Simulation summary

We ran r²SCAN+D3(BJ) on hexagonal MoTaS2Se2 (P-6m2) (biaxially strained by -0.8% in the (0001) plane) and found that its N(E) within ~0.2 eV of EF is 0.456 states/eV per atom.
When Zr3Ru2Pt (P4/mmm) (+3% biaxial strain in the (001) plane, other dimensions held) is calculated with LAK, the N(E) within ~0.2 eV of EF is 0.682 states/eV per atom.
We ran HSE on tetragonal Ti2Cr (I4/mmm) (biaxially strained by +3% in the (001) plane) and found that its N(E) within ~0.2 eV of EF is 0.893 states/eV per atom and its avg. Fermi velocity vF is 4.007 10⁵ m/s.
When 1T-vanadium diselenide (0.5 GPa) is calculated with AM05+SOC, the N(E) within ~0.2 eV of EF is 0.601 states/eV per atom, the maximum atom-resolved spin moment is 0.691 μ_B and the largest single-atom μ_orb (magnitude) is 0.008 μ_B.
When tetragonal La2PO2 (I4/mmm) is calculated with r²SCAN, the N(E) within ~0.2 eV of EF is 0.246 states/eV per atom.
We ran WC on ZrAgSn (P-62m) (remark: doubtful) and found that its N(E) within ~0.2 eV of EF is 0.608 states/eV per atom.
We ran r²SCAN+rVV10 on cubic Hf6NiPt (Pm-3) and found that its N(E) within ~0.2 eV of EF is 1.072 states/eV per atom.
When orthorhombic SrCu2O3 (Cmmm) is calculated with r²SCAN, the N(E) within ~0.2 eV of EF is 0.305 states/eV per atom.
We ran AM05 on orthorhombic CoRhPt4 (Cmmm) and found that its N(E) within ~0.2 eV of EF is 1.246 states/eV per atom, its spin polarization P close to the Fermi level is -17.89 % and its maximum atom-resolved spin moment is 1.968 μ_B.
We ran r²SCAN-L on monoclinic WHfTe4 (Cm) (using the WVTe4 cell parameters) and found that its N(E) within ~0.2 eV of EF is 0.599 states/eV per atom.
We ran HSE on cubic lanthanum diphosphide (LaP2) (Fm-3m) and found that its N(E) within ~0.2 eV of EF is 0.839 states/eV per atom and its avg. Fermi velocity vF is 6.610 10⁵ m/s.
When tetragonal Pt6GaGe (I-42m) (biaxially strained by +1.6% in the (001) plane) is calculated with HISS+SOC, the N(E) within ~0.2 eV of EF is 0.384 states/eV per atom.